monoclinic TaLaCa2O6 in C2/m; r2SCAN+D3(BJ)-ATM; harmonic mean of the directional hole effective masses 2.257 m_e
orthorhombic Pd2PtZr in Cmcm; LDA; near-Fermi-level density of states (DOS, window half-width ≈ 0.2 eV) 0.278 states/eV per atom
hexagonal Rh3NaB in P6/mmm, same cell size and shape as NaPt3B; r2SCAN+SOC; calculated bandgap energy 0.00 eV
cubic Rh2As in Fm-3m; HSE06; average volume per atom 15.1 Å^3/atom
rock-salt ZnO in Fm-3m, uniaxial strain ε = +0.5% along [001]; AM05; lowest optical phonon frequency at Γ (imaginary shown as negative) 190.4 1/cm
orthorhombic Ga2S2BrI in Pmm2; PET-OMat-S+D3(BJ) (machine-learned potential); arithmetic mean of the Voigt and Reuss shear moduli 16.34 GPa; Hill Young's modulus EH 40.32 GPa; Hill-averaged Poisson ratio 0.234
hexagonal Ti3Ta4 in P6/mmm, same cell size and shape as Ta4V3; HSE06; near-Fermi-level density of states (DOS, window half-width ≈ 0.2 eV) 1.068 states/eV per atom
orthorhombic Mg2Ba2Se3S in Pmm2; PET-MAD-S 1.6 (machine-learned potential); average volume per atom 27.9 Å^3/atom
tetragonal AlInTiSc in I4/mmm; PET-OMat-S (machine-learned potential); C44 68.96 GPa; Hill-averaged Poisson ratio 0.268; isotropic aggregate VP 5.207 km/s; shear sound speed (polycrystalline) 2.930 km/s; Debye temperature from elastic constants 361.2 K
monoclinic Cs4HFBr2 in P2/m; LDA; E_f -1.74 eV per atom
tetragonal CuPdSc2 in P4/mmm; MACE-MPA-0 (machine-learned potential); C44 42.09 GPa; Hill-averaged Poisson ratio 0.308; isotropic aggregate VP 4.803 km/s; shear sound speed (polycrystalline) 2.527 km/s; Debye temperature from elastic constants 322.7 K
tetragonal SnCdAgNaS4 in I-4; r²SCAN; electron effective mass m* 0.22 m_e
trigonal Ga2Fe2Ge in P-3m1; HSE06 (remark: not the ground state); E_f 0.01 eV per atom
cubic AlTi in Fd-3m; LDA (remark: doubtful); average volume per atom 15.3 Å^3/atom
Nb4Ru in Fmmm; r²SCAN; lowest optical phonon frequency at Γ (imaginary shown as negative) 81.92 1/cm
rhombohedral Sc4Ba3O9 in R-3; MACE-MPA-0+D3(BJ) (machine-learned potential); average volume per atom 14.5 Å^3/atom
IrNiSn4 in P4/mmm, on the lattice of CoNiSn4; LDA; near-Fermi-level density of states (DOS, window half-width ≈ 0.2 eV) 0.310 states/eV per atom
tetragonal Al3PAs2 in I-4m2, -2% isotropic strain within the (001) plane; r²SCAN; average volume per atom 21.6 Å^3/atom
YInGaAlN4 in Pm; PET-OMAD-S (machine-learned potential); average volume per atom 13.5 Å^3/atom
monoclinic SrCF in C2/m; SevenNet-0+D3(BJ) (machine-learned potential); lowest optical phonon frequency at Γ (imaginary shown as negative) 60.13 1/cm
EuGe2-type BaSi2, ε = -2.4% along [11-20], all other strain components zero; LDA+SOC; near-Fermi-level density of states (DOS, window half-width ≈ 0.2 eV) 0.328 states/eV per atom; ⟨vF⟩ 5.869 10⁵ m/s
ε-InSe in P-6m2, +1.5% uniaxial strain along [11-20]; rVV10; lowest optical phonon frequency at Γ (imaginary shown as negative) 18.08 1/cm
monoclinic Cs5FrH2F4 in C2/m; GGA-PBEsol; E_f -1.82 eV per atom
monoclinic PtRuTiHfSb2 in Cc; r²SCAN; lowest optical phonon frequency at Γ (imaginary shown as negative) 94.74 1/cm